{"compound": "AlB2-type TaB2", "system": "bismuth dissolved at low concentration", "method": "DFT (r2SCAN)", "enthalpy of dissolution per Bi atom [eV]": 7.43, "E_sol(Bi) at the solubility limit [eV]": 7.43, "Bi impurity relaxation volume Ω_rel [Å3]": 11.6}
{"compound": "TiFeGe2", "space_group": "Pbam, orthorhombic", "system": "bismuth dissolved at low concentration", "method": "DFT (r2SCAN)", "enthalpy of dissolution per Bi atom [eV]": 1.63, "E_sol(Bi) at the solubility limit [eV]": 1.63, "Bi impurity relaxation volume Ω_rel [Å3]": 11.2}
{"compound": "HfGe", "space_group": "Pnma, orthorhombic", "system": "bismuth dissolved at low concentration", "method": "DFT (r2SCAN)", "enthalpy of dissolution per Bi atom [eV]": 2.58, "E_sol(Bi) at the solubility limit [eV]": 2.58, "Bi impurity relaxation volume Ω_rel [Å3]": 13.8}
{"compound": "beta-ZrSi", "space_group": "Cmcm, orthorhombic", "system": "bismuth dissolved at low concentration", "method": "DFT (PBEsol)", "enthalpy of dissolution per Bi atom [eV]": 1.71, "E_sol(Bi) at the solubility limit [eV]": 1.98, "Bi impurity relaxation volume Ω_rel [Å3]": 13.5}
{"compound": "A15 Nb3Ge", "space_group": "Pm-3n", "system": "dilute Bi solute", "method": "DFT (r2SCAN)", "enthalpy of dissolution per Bi atom [eV]": -0.29, "E_sol(Bi) at the solubility limit [eV]": -0.10, "Bi impurity relaxation volume Ω_rel [Å3]": 9.2}
{"compound": "Zr3NbC4", "space_group": "R-3m, rhombohedral", "system": "bismuth dissolved at low concentration", "method": "DFT (PBEsol)", "enthalpy of dissolution per Bi atom [eV]": 5.48, "E_sol(Bi) at the solubility limit [eV]": 5.48, "Bi impurity relaxation volume Ω_rel [Å3]": 7.5}
{"compound": "D03 Fe3Co", "space_group": "Fm-3m, cubic", "system": "bismuth dissolved at low concentration", "method": "DFT (r2SCAN)", "enthalpy of dissolution per Bi atom [eV]": 2.38, "E_sol(Bi) at the solubility limit [eV]": 2.38, "Bi impurity relaxation volume Ω_rel [Å3]": 13.3}
{"compound": "HfTaC2", "space_group": "R-3m", "system": "dilute Bi solute", "method": "DFT (r2SCAN)", "enthalpy of dissolution per Bi atom [eV]": 6.04, "E_sol(Bi) at the solubility limit [eV]": 6.04, "Bi impurity relaxation volume Ω_rel [Å3]": 8.3}